{"formula": "Ga2Se2SrTe2", "sg": "Cccm", "case": "antimony on the selenium site, 1 in every 8 substituted", "xc": "DFT-PBEsol", "substitution energy [eV]": 2.10}
{"formula": "AgF3K", "sg": "Pnma", "xc": "r2SCAN-L", "remark": "doubtful: it includes the strain energy of another functional's geometry", "energy of formation [eV per atom]": -1.99}
{"formula": "ThCr2Si2-type Co2LaSi2", "sg": "I4/mmm", "case": "neutral missing silicon atom, 25 atoms/cell", "xc": "rMS-RPBEl", "density of states within about 0.4 eV of the Fermi level [states/eV per atom]": 0.655}
{"formula": "Zr5Al2Sn", "sg": "Fmmm", "case": "Ti substituting for Zr (14-fold site), 1 in 20", "xc": "PET-OMAD-S (machine-learned potential)", "substitution energy [eV]": 0.27}
{"formula": "MgSn2Y", "sg": "P4/mmm", "case": "neutral missing magnesium atom, 32 atoms/cell", "xc": "hybrid DFT (HSE06)", "density of states within about 0.4 eV of the Fermi level [states/eV per atom]": 0.420}
{"formula": "Co3TaTi2", "sg": "P4/mmm", "xc": "SevenNet-l3i5 (machine-learned potential)", "elastic constant C44 [GPa]": 16.98, "Poisson's ratio (Hill average)": 0.449, "longitudinal speed of sound in a polycrystal [km/s]": 4.515, "transverse speed of sound in a polycrystal [km/s]": 1.376, "elastic Debye temperature [K]": 196.2}
{"formula": "Ge2Hf2Ti", "sg": "C2/m", "xc": "DFT-PBEsol", "volume [Å³ per atom]": 17.8}
{"formula": "Ge2NaPd3", "sg": "Imma", "case": "cobalt on the palladium site (site 2 of 2), 1 in every 18 substituted", "xc": "DFT-PBEsol", "substitution energy [eV]": 1.08}
{"formula": "Fe4CoPt2Ni", "sg": "P4mm", "xc": "DFT-PBEsol", "remark": "without LO-TO splitting", "top optical phonon [cm⁻¹]": 277}
{"formula": "delafossite CoO2Pd", "sg": "R-3m", "case": "hafnium on the cobalt site, 1 in every 7 substituted", "xc": "rMS-RPBEl", "remark": "doubtful: it includes the strain energy of another functional's geometry", "substitution energy [eV]": -4.55}
{"formula": "Ti6InGaO2", "sg": "Amm2", "xc": "DFT (r2SCAN)", "volume [Å³ per atom]": 14.2}
{"formula": "Ir2SbSnSr", "sg": "P4/nmm", "case": "(100) facet, 8.8 Å thick", "xc": "HSE12s", "remark": "doubtful: it includes the strain energy of another functional's geometry", "surface energy [J/m²]": 0.95}
{"formula": "Ba7OSb4", "sg": "C2/m", "case": "(010) facet, 8.5 Å thick", "xc": "hybrid DFT (HSE06)", "mean distance to the nearest neighbour [Å]": 3.068, "distance between the film's outermost nuclei [Å]": 5.908, "shortest distance between two atoms [Å]": 2.369}
{"formula": "F6MoV", "sg": "R-3", "case": "neutral molybdenum-on-vanadium antisite, 32 atoms/cell", "xc": "DFT (r2SCAN)", "remark": "doubtful: two programs disagree under PBEsol", "calculated widest gap near the Fermi level [eV]": 1.072}
{"formula": "InSiTe3", "sg": "P-31m", "case": "copper on the indium site, 1 in every 6 substituted", "xc": "r2SCAN+rVV10", "substitution energy [eV]": 1.96}
{"formula": "Ga2NSc6", "sg": "Fm-3m", "case": "zinc on the gallium site, 1 in every 8 substituted", "xc": "r2SCAN+SOC", "density of states within about 0.4 eV of the Fermi level [states/eV per atom]": 0.835}
{"formula": "Nb2Si", "sg": "I4/mcm", "xc": "mBEEF", "energy of formation [eV per atom]": -0.55}
{"formula": "AlCo4W", "sg": "P-3m1", "case": "(10-10) facet, 4.0 Å thick", "xc": "WC", "remark": "doubtful: it includes the strain energy of another functional's geometry", "surface energy [J/m²]": 2.90}
{"formula": "ferroelectric LiTaO3", "sg": "R3c", "case": "Be substituting for Li, 1 in 8", "xc": "hybrid DFT (HSE06)", "calculated gap between filled and empty levels [eV]": 0.000}
{"formula": "BaO6W2", "sg": "C2/m", "case": "niobium on the tungsten site, 1 in every 8 substituted", "xc": "optB88-vdW", "remark": "doubtful: it includes the strain energy of another functional's geometry", "substitution energy [eV]": -1.86}
{"formula": "HfN5NbZr3", "sg": "I4mm", "case": "(110) facet, 6.8 Å thick", "xc": "DFT (LDA)", "work function [eV]": 2.54}
{"formula": "Fe3Al", "sg": "Immm", "xc": "DFT-PBEsol", "volume [Å³ per atom]": 11.3}
{"formula": "GaIrSc", "sg": "P-62m", "case": "(10-10) facet, 12.1 Å thick", "xc": "r2SCAN+SOC", "density of states within about 0.2 eV of the Fermi level [states/eV per atom]": 0.656}
{"formula": "Pd7V", "sg": "I4/mmm", "case": "(100) facet, 9.7 Å thick", "xc": "r2SCAN+rVV10", "remark": "doubtful", "net moment [μB per atom]": 0.10}